Compound, Symmetry, System, Theory, Remark, Surface formation energy [J/m^2]
CaMnSi(1 0 0), "P4/nmm, #129", 3.9 Å film, DFT (LDA), doubtful: it includes the strain energy of another functional's geometry, 1.42